DFT results

Formula & Symmetry & Method & Remark & E$_{form}$ [eV atom⁻¹] \\
\hline
AlSi2NbO8 & I-4m2 & DFT (PBE) & doubtful: it includes the strain energy of another functional's geometry & -2.66 \\